With r2SCAN+rVV10, we obtain for Rb6Cr2Se7 (C2) (remark: the magnetic order is undecided) a net magnetic moment of 0.27 μB/atom.
Calculations on GeMgO$_3$ ilmenite with HSE06 yield a net magnetic moment of 0.00 μB/atom.
Calculations on monoclinic BaF$_2$HLaO (P2$_1$/m, no. 11) with r2SCAN+rVV10 yield a net magnetic moment of 0.00 μB/atom.
Calculations on Bi23MoSe30S6 (Cm) with r2SCAN+rVV10 (remark: the magnetic order is undecided) yield a net magnetic moment of 0.05 μB/atom.
Calculations on Ca4Ga6O12(O2) (R3m) with HSE06 yield a net magnetic moment of 0.00 μB/atom.
Calculations on trigonal CNTaW (P3m1, no. 156) with r2SCAN yield a net magnetic moment of 0.00 μB/atom.
Calculations on orthorhombic AlCaMnO$_4$ (Pnma, no. 62) with r2SCAN (remark: the magnetic order is undecided) yield a net magnetic moment of 0.57 μB/atom.
Calculations on monoclinic CsGaSTe (C2/c, no. 15) with r2SCAN yield a net magnetic moment of 0.00 μB/atom.
Calculations on cubic Nb$_2$O$_6$Ra (Fd$\bar{3}$m, no. 227) with r2SCAN yield a net magnetic moment of 0.00 μB/atom.
With r2SCAN+rVV10, we obtain for rhombohedral Br$_{12}$Pr$_7$S (R$\bar{3}$, no. 148) (remark: 4f moments left out) a net magnetic moment of 0.00 μB/atom.
With r2SCAN, we obtain for CaReO4 (I41/a) a net magnetic moment of 0.00 μB/atom.
With r2SCAN+rVV10, we obtain for TlInS2-III (P63/mmc) a net magnetic moment of 0.00 μB/atom.
Calculations on cubic Fe$_3$Pd (Pm$\bar{3}$n, no. 223) with r2SCAN yield a net magnetic moment of 2.29 μB/atom.
With r2SCAN, we obtain for Na4CuCl5 (C2/m) a net magnetic moment of 0.00 μB/atom.
With r2SCAN, we obtain for tetragonal Sc$_2$Si$_4$Ti$_3$ (P4$_1$2$_1$2, no. 92) (remark: the magnetic order is undecided) a net magnetic moment of 0.04 μB/atom.
With r2SCAN, we obtain for hexagonal Ga$_2$Gd (P6/mmm, no. 191) a net magnetic moment of 0.00 μB/atom.
Calculations on hexagonal NRa$_2$ (P6$_3$mc, no. 186) with r2SCAN+rVV10 yield a net magnetic moment of 0.00 μB/atom.
With r2SCAN, we obtain for monoclinic KC$_2$HO$_2$N$_{10}$·H$_2$O (P2$_1$/c, no. 14) a net magnetic moment of 0.00 μB/atom.
With HSEsol, we obtain for Cs8BiTa7Si8S40 (P1) a net magnetic moment of 0.00 μB/atom.
With HSE06, we obtain for Ba7SrPb6Ti2O24 (R32) a net magnetic moment of 0.00 μB/atom.
Calculations on Ca2Mg2ThGe3O12 (I41/acd) with r2SCAN yield a net magnetic moment of 0.00 μB/atom.
Calculations on tetragonal Al$_8$CsNi$_{14}$P$_2$ (P4/mmm, no. 123) with r2SCAN yield a net magnetic moment of 0.00 μB/atom.
With r2SCAN, we obtain for monoclinic Ca$_2$KO$_{10}$Ta$_3$ (P2$_1$, no. 4) a net magnetic moment of 0.00 μB/atom.
With r2SCAN, we obtain for monoclinic Al$_3$BN$_4$ (Cm, no. 8) a net magnetic moment of 0.00 μB/atom.
Calculations on hexagonal Ag$_{15}$Ba$_{16}$KPSb$_{15}$ (P$\bar{6}$m2, no. 187) with HSEsol yield a net magnetic moment of 0.00 μB/atom.
Calculations on Ca2BiBr (C2/c) with r2SCAN yield a net magnetic moment of 0.00 μB/atom.
With r2SCAN, we obtain for cubic Ga$_3$Ge$_4$Ni$_3$ (Im$\bar{3}$m, no. 229) a net magnetic moment of 0.00 μB/atom.
Calculations on cubic Cs$_3$O$_3$Sb (P2$_1$3, no. 198) with r2SCAN+rVV10 yield a net magnetic moment of 0.00 μB/atom.
With r2SCAN+rVV10, we obtain for MgZnGe2Te5 (P3m1) a net magnetic moment of 0.00 μB/atom.
With r2SCAN, we obtain for triclinic N$_{14}$Th$_{13}$ (P$\bar{1}$, no. 2) a net magnetic moment of 0.00 μB/atom.
Experimentally, AlFeO3 (orthorhombic, Pna21) has a saturation moment per atom of 0.08 μB (powder, approximate, spontaneous magnetization per Fe). With r2SCAN+U, we obtain for rhombohedral AlFeO$_3$ (R$\bar{3}$, no. 148) a net magnetic moment of 0.00 μB/atom.
Calculations on Mn2ThSiC (Cmcm, #63) with SCAN yield a net magnetic moment of 0.00 μB/atom.